Calculated properties

pseudomorphic In0.5Al0.5As layer on an In0.5Ga0.5As(001) substrate, mean line of the regular In atoms inside the In0.5Al0.5As in a stack; PBEsol on HSE06 geometries (remark: one small model of the interface; the alloy is an ordered stand-in); SD of the initial-state In 3d CLS over atomic sites: 0.00 eV
HfO2 on InGaZnO4 (both amorphous), mean line of the regular In atoms inside the amorphous InGaZnO4 in a stack; PBEsol on HSE06 geometries (remark: one small model of the interface); SD of the initial-state In 3d CLS over atomic sites: 0.13 eV